First-principles data

HgZrO$_{2}$Se (P4/mmm, no. 123)
functional: MACE-MPA-0 (machine-learned potential)
bulk modulus B$_{0}$: 90 GPa

Zn$_{4}$S$_{2}$SeTe (P3m1, no. 156)
functional: HSE06
calculated minimum direct band gap: 1.311 eV

MnBi$_{2}$Te$_{4}$ (R-3m, no. 166), +3% biaxial strain parallel to (0001), zero out-of-plane strain
functional: rev-vdW-DF2
⟨d$_{NN}$⟩: 3.035 Å
shortest bond length from Bi to its first coordination sphere: 3.087 Å
maximum distance from Bi to its first-shell neighbors: 3.338 Å

B$_{3}$NPAs (P3m1, no. 156)
functional: PET-OMAD-S (machine-learned potential)
enthalpy of formation: -0.1 eV/atom